{"formula": "zinc-blende GaP", "sg": "F-43m", "case": "interstitial C", "xc": "r²SCAN", "Bader charge of the C atom (defect charge +1) [e]": -1.84, "Bader charge of the C atom (defect charge -1) [e]": -1.56, "Bader charge of the C atom (defect charge -2) [e]": -1.72}
{"formula": "zinc-blende aluminium arsenide", "sg": "F-43m", "case": "C dopant on an Al site", "xc": "r²SCAN", "Bader charge of the C atom (defect charge +1) [e]": -0.76, "Bader charge of the C atom (defect charge 0) [e]": -0.68, "Bader charge of the C atom (defect charge -1) [e]": -0.57}
{"formula": "Si2ON2", "sg": "Cmc21", "case": "C on Si's site", "xc": "r²SCAN", "remark": "this charge state isn't settled", "Bader charge of the C atom (defect charge +1) [e]": 1.46}
{"formula": "rhombohedral Sb2Te3", "sg": "R-3m", "case": "C on Sb's site", "xc": "r²SCAN+rVV10", "Bader charge of the C atom (defect charge +1) [e]": -1.00, "Bader charge of the C atom (defect charge 0) [e]": -1.02, "Bader charge of the C atom (defect charge -1) [e]": -1.05}